First-principles data

Task: estimate the r²SCAN result for WSiC₂ (space group Pmn2₁, No. 31) (+2.25% equibiaxial strain in (010)).
Answer: near-Fermi-level density of states (DOS, window half-width ≈ 0.2 eV) 0.429 states/eV per atom

Task: estimate the GGA-PBE result for Al₃AsSb₂ (space group I4̄m2, No. 119).
Answer: volume per atom 27.8 Å³ per atom

Q: What does PBE+D3(BJ) give for NbSTe (space group R3m)?
A: The near-Fermi-level density of states (DOS, window half-width ≈ 0.2 eV) is 1.056 states/eV per atom and the average Fermi velocity is 2.065 10⁵ m/s.

Q: What does LDA give for HgCuO₂ (space group P3m1, No. 156)?
A: The ρ is 9.331 g cm⁻³, the ⟨d_NN⟩ is 1.967 Å, the lattice constant a is 3.203 Å, the lattice constant c is 5.930 Å and the average of the 4 shortest interatomic distances from the Hg site is 2.225 Å.

Q: What does SevenNet-l3i5 (machine-learned potential) give for TaTiO₄ (space group P4̄m2, No. 115)?
A: The volume per atom is 10.5 Å³ per atom.

Q: What does MACE-MPA-0 (machine-learned potential) give for inverse perovskite Sr₃NSb?
A: The softest optical mode frequency at q = 0 (negative if unstable) is 62.32 1/cm.

Q: What does GGA-PBEsol give for Al₄GaAs₄Sb (space group R3m, No. 160)?
A: The softest optical mode frequency at q = 0 (negative if unstable) is 39.61 1/cm.

Q: What does PBE0@PBE give for a 2D sheet of GeI₂?
A: The theoretical minimum vertical band gap is 3.980 eV.

Q: What does PET-OMat-S (machine-learned potential) give for WSi (space group P-6m2)?
A: The volume per atom is 14.9 Å³ per atom.

Task: estimate the GGA-PBE result for TiZrHf₂N₄ (space group P2/m, No. 10) (-0.5% equibiaxial strain in (001)).
Answer: theoretical band-gap energy 0.00 eV

Task: estimate the GGA-PBEsol result for spinel Ti₂MnO₄ ([001] axis strained by +3%, remaining dimensions unchanged).
Answer: magnetization M 0.52 μ_B/atom

Task: estimate the GGA-PBEsol result for Fe3CoPdAu (space group Amm2) (on the lattice of Fe3CoPdNi).
Answer: ⟨d_NN⟩ 2.467 Å and average of the 12 shortest interatomic distances from the Au site 2.566 Å

Task: estimate the r²SCAN result for NbTiSiGe (space group Pmm2, No. 25).
Answer: volume per atom 15.8 Å³ per atom

Q: What does optB88-vdW give for aurivilliusite (Hg₂OI) (under uniaxial strain of +1.6% in the [100] direction)?
A: The theoretical minimum vertical band gap is 0.906 eV.

Q: What does GGA-PBE give for a 2D sheet of NbS₂?
A: The electron work function is 6.05 eV.

Q: What does GGA-PBE give for ordered Cu₂Sb₀.₂₅As₀.₇₅ (space group Amm2, No. 38) (+1% equibiaxial strain in (010))?
A: The volume per atom is 15.2 Å³ per atom.